First-principles data

PBEsol predicts that diffusion of the pair of substitutional P and a vacancy on Al sites along the Σ5 (310)[001] symmetric tilt grain boundary in CsCl-type IrAl (remark: not checked against measurements) has a migration energy along [001] of 1.59 eV.